Computed values

Calculations on Mg2Ir2Ga [P4/mbm] with r²SCAN yield a density of states at the Fermi level with spin-orbit coupling of 0.17 per eV per atom.

Calculations on CaSnSb [P4/nmm] with r2SCAN+rVV10 yield a density of states at the Fermi level with spin-orbit coupling of 0.29 per eV per atom.

With r²SCAN, we obtain for Ta3Nb4Mo2 [C2/m] a density of states at the Fermi level with spin-orbit coupling of 1.07 per eV per atom.

With r2SCAN+rVV10, we obtain for LaGaBi2 [P21/m] a density of states at the Fermi level with spin-orbit coupling of 0.47 per eV per atom.

Calculations on SrNiPdSn2 [I-4m2] with r²SCAN yield a density of states at the Fermi level with spin-orbit coupling of 0.58 per eV per atom.

Calculations on SnNb4Se8 [C2/m] with r2SCAN+rVV10 yield a density of states at the Fermi level with spin-orbit coupling of 0.48 per eV per atom.

Calculations on C40 TaGe2 with r²SCAN yield a density of states at the Fermi level with spin-orbit coupling of 0.36 per eV per atom.

Calculations on Rh3PtZn4 [P4/mmm] with r²SCAN yield a density of states at the Fermi level with spin-orbit coupling of 0.36 per eV per atom and a SOC-corrected cohesive energy of 3.84 eV/atom.

With r2SCAN+rVV10, we obtain for Cs2SbCl6 [I41/amd] a density of states at the Fermi level with spin-orbit coupling of 0.27 per eV per atom.

With r²SCAN, we obtain for FePt3Zn [C2/c] a density of states at the Fermi level with spin-orbit coupling of 0.51 per eV per atom and a SOC-corrected cohesive energy of 4.66 eV/atom.

With r²SCAN, we obtain for CaRhSn3 [I4mm] a density of states at the Fermi level with spin-orbit coupling of 0.37 per eV per atom.

Calculations on CaIrP [P213] with r²SCAN yield a density of states at the Fermi level with spin-orbit coupling of 0.19 per eV per atom and a SOC-corrected cohesive energy of 5.07 eV/atom.

Calculations on Mn2SnTe4 [Pnma] with r2SCAN+rVV10 yield a density of states at the Fermi level with spin-orbit coupling of 0.05 per eV per atom.

Calculations on La2SnBi6 [C2/m] with r2SCAN+rVV10 yield a density of states at the Fermi level with spin-orbit coupling of 0.45 per eV per atom.

With r²SCAN, we obtain for Fe2CoPt [I4/mmm] a density of states at the Fermi level with spin-orbit coupling of 0.66 per eV per atom and a SOC-corrected cohesive energy of 4.92 eV/atom.

With r²SCAN, we obtain for YAgAu2 [Pmmn] a density of states at the Fermi level with spin-orbit coupling of 0.43 per eV per atom.

Calculations on Y4Pt3Cu [Pmm2] with r²SCAN yield a density of states at the Fermi level with spin-orbit coupling of 0.61 per eV per atom and a SOC-corrected cohesive energy of 5.53 eV/atom.

With r²SCAN, we obtain for Mg4HfAu5 [P4/mmm] a density of states at the Fermi level with spin-orbit coupling of 0.35 per eV per atom.

With r²SCAN, we obtain for SrAlIrO6 [P312] a density of states at the Fermi level with spin-orbit coupling of 0.27 per eV per atom.

Calculations on Ag2Au5Al3 [C2/c] with r²SCAN yield a density of states at the Fermi level with spin-orbit coupling of 0.22 per eV per atom.

With r²SCAN, we obtain for SrCa2AuN [P4/mmm] a density of states at the Fermi level with spin-orbit coupling of 0.37 per eV per atom.

Calculations on AgAuSnSe4 [Imma] with r2SCAN+rVV10 yield a density of states at the Fermi level with spin-orbit coupling of 0.28 per eV per atom.

Calculations on CaPt2Al [Pmmn] with r²SCAN yield a density of states at the Fermi level with spin-orbit coupling of 0.31 per eV per atom and a SOC-corrected cohesive energy of 4.95 eV/atom.

With r²SCAN, we obtain for CaTaRu2 [P4/mmm] a density of states at the Fermi level with spin-orbit coupling of 0.40 per eV per atom and a SOC-corrected cohesive energy of 5.67 eV/atom.